First-principles data

At the DFT-r2SCAN level, Al_Ga-V_O in monoclinic Ga2O3 (CN(O site) = 3 Ga at 1.91 Å on average, CN(Ga site) = 6 O at 2.00 Å on average, total moment 1 μ_B in the +1 charge state and 0 μ_B in the 0 charge state, using the metastable structure of the 0 charge state) (remark: one charge is never the lowest (negative U); the pair isn't bound at some charges) shows a mass-weighted lattice relaxation ΔQ between the +1 and 0 charge states of 5.16 amu^½ Å and a ΔR_max between charge states +1 and 0 of 0.51 Å.

According to r2SCAN+rVV10//rev-vdW-DF2, scission of surface-bound C2H5 into surface-bound CH3 and CH2 on the Co/Si termination of CoSi2(110) (remark: not checked against measurements) has an energy change of the surface reaction, each species adsorbed on its own of -0.39 eV.

At the PBEsol ΔSCF on r2SCAN+rVV10 geometries level, a Cl atom (bonded to Ti of the surface) of reacted SiMe2Cl2 (split into C2H6ClSi (on Si and Ti) and Cl (on Ti)) on clean (001) face of TiSi2 in the C54 structure (θ = 0.64 nm⁻²) (remark: not checked against measurements; the thin slab distorts; the surface is metastable, as it has a lower form; other products may be lower) shows a core-level Cl 2p3/2 binding-energy shift (relative to Cl bonded to Si in gaseous SiMe2Cl2, after adding the adsorbate-free surface's work function) of -3.77 eV.

At the r2SCAN+rVV10 on r2SCAN geometries level, an Ge atom inserted into amorphous ZrO2 (q = +2, midgap Fermi level, mean over the most stable site in each supercell) (remark: not checked against measurements; a learned potential made the glass) shows a solution energy with respect to elemental bulk Ge of -0.01 eV and an insertion energy relative to an isolated Ge atom of -4.06 eV.

At the r2SCAN on HSE06 geometries level, the point defect Mo_Zn in wurtzite ZnO (P6_3mc, No. 186) (charge +2, spin 1, about C3v symmetry, nucleus: O with 1 Mo at 1.91 Å and 3 Zn at 2.05 to 2.13 Å, 1.91 Å from the atom with the most spin, mean of 3 alike) shows a nuclear quadrupole coupling constant of ¹⁷O of 2.58 MHz and a spin density integrated over the atom's Voronoi cell of 0.064 electrons.

According to RPBE//r2SCAN+rVV10, the reaction Br(g) → Br(surface) on initially clean W(110) after adsorption of 4.7 Br atoms per nm² (0.85 nm² supercell) (remark: r2SCAN+rVV10 missed its lab check) has an integral reaction energy at this coverage, averaged from zero coverage of -3.23 eV.

At the r2SCAN ΔSCF level, an O atom (neighbours Zn at 1.91 Å (which has 3 O), Ga at 2.00 Å (5 O), In at 2.20 Å (7 O), In at 2.55 Å (5 O); 2.71 Å from the defect) at an O vacancy with one H 2.5 Å away (charge -1; as H on metal; the missing O was bonded to 3 In; the metals nearest to the vacant site are In at 1.9 Å, In at 2.2 Å, In at 2.4 Å, In at 2.5 Å and Ga at 3.6 Å) in amorphous In-Ga-Zn-O (In:Ga:Zn = 5:1:6) (remark: not checked against measurements; a learned potential made the glass; it may ionize in a larger cell; metals trap two of the electrons, and in HSE06 such forms are almost never as stable as charge +1; includes a lasting rearrangement of the glass; without the cell's charged background, about 0.2 eV higher per unit of positive charge) shows a ΔBE(O 1s) relative to the O mean in the defect-free film of 0.07 eV.

According to HSE06-D3(BJ)//r2SCAN+rVV10, the ligand transfer F* + Hhfac → hfac* + HF, which hands hfac to the added Zn atom (originally bonded to 5 F) on ZnF2(110) with one added ZnF2 unit (1.65 nm² cell) (remark: not checked against measurements) has a pre-reaction adsorption energy, negative for a bound state of -1.25 eV, a net reaction energy including product desorption, relative to the separated reactants of -0.83 eV, an energy of reaction from the isolated reactants to the adsorbed products, without desorption of -1.15 eV and an energy change on desorption of the gaseous product of 0.32 eV.

At the PBEsol ΔSCF on r2SCAN+rVV10 geometries level, a Cl atom (no bond to the surface; accepting 3 H bonds from O) of reacted SiCl4 (split into Cl3Si (on Hf and O) and Cl (with no bond to the surface)) on hydroxylated (-111) surface of monoclinic HfO2 (2.3 terminal OH/nm², 2.3 bridging OH/nm², 2.3 H2O/nm²) (θ = 0.76 nm⁻²) (remark: its lab check passed, but had no case like this; other products may be lower) shows a Cl 2p3/2 core-level binding energy (CLBE, from the surface's pre-adsorption vacuum level, aligned to one measured peak) of 202.36 eV.

According to BEEF-vdW on rev-vdW-DF2 geometries, an ordered monolayer of the phosphonic acid C18H39O3P (R-PO(OH)2 → RPO3H* + H*, R = octadecyl, H* on a surface anion) on uncoated RuO2(110) substrate (molecules packed at 2.55 per nm², 1 to a cell) (remark: not checked against measurements; r2SCAN+rVV10's magnetism here may be an artefact) has a bare-substrate work function of 5.78 eV.

At the HSE06 at r2SCAN's lattice level, Sn_In-H_i in CuAu-I ordered In0.5Ga0.5As (In/Ga ordered on alternating (001) planes (real alloy mostly random), charge state 0, Cs symmetry) shows a d(H–Sn) at the defect (64-atom host supercell, 1 k-point) of 1.820 Å.

At the HISS level, O-vacancy defect near the interface between Al2O3 and Ge(001) (6.0 Å into the amorphous Al2O3 from interface 2, the lower (001) face of Ge against Al2O3, at a site bonded to 3 Al, Fermi level at the VBM of Ge, against O2 molecules) (remark: one site in one model; not checked against measurements) shows a defect formation energy E_f for q = 0 of 7.06 eV.